Simulation summary

* CuSb3Sn2 (1 1 -1) surface in Cc: the study of adsorption in HSE06 (starting from r²SCAN's structures) (remark: at this coverage; on one of two sides that nearly tie) adsorption energy of H less that of N by HSE06 -1.74 eV